bare Cu(111) versus amorphous TiO2 with 4.1 OH per nm², initial uptake of HfCl4 after the inhibitor (dimethylamino)trimethylsilane (100 Pa; a layer with a one-molecule gap in each cell wherever it stays), precursor at 10 Pa
functional: transition-state theory on r2SCAN+rVV10 (no better than guessing on published processes)
remark: this method missed its lab check on sticking probabilities; first steps on ideal surfaces, not a film's selectivity; one patch of a glass that a learned potential made; the limits are for a further step that takes 1 s or no time; this approach missed its lab check on selectivity
lower limit of log10 of the uptake rate on Cu(111) over that on TiO2 (150 °C): -3.0
lower limit of log10 of the uptake rate on Cu(111) over that on TiO2 (250 °C): -5.5
lower limit of log10 of the uptake rate on Cu(111) over that on TiO2 (350 °C): -7.2
upper limit of log10 of the uptake rate on Cu(111) over that on TiO2 (150 °C): 0.0
upper limit of log10 of the uptake rate on Cu(111) over that on TiO2 (250 °C): 0.0
upper limit of log10 of the uptake rate on Cu(111) over that on TiO2 (350 °C): 0.0